Simulation summary

When Mo3ReS5Se3 (P3m1) is calculated with LDA, the net magnetization is 0.00 μB/atom.
When monoclinic CrPtTe4 (No. 10) is calculated with LDA, the net magnetization is 0.45 μB/atom.
We ran LDA on monoclinic ZrVSe4 (No. 7) and found that its net magnetization is 0.17 μB/atom.
We ran rSCAN on trigonal MnNbP2 (No. 164) and found that its net magnetization is 0.63 μB/atom.